Simulation summary

Calculations on Rb<sub>2</sub>CuAgZn<sub>2</sub>Se<sub>4</sub> in C2/m (uniaxial strain ∥ [100]: -0.8%) with DFT (PBEsol) (remark: without LO-TO splitting) yield a top optical phonon of 314 cm⁻¹. Calculations on SnSeTe in P-3m1 with rVV10 yield a volume of 29.3 Å³ per atom.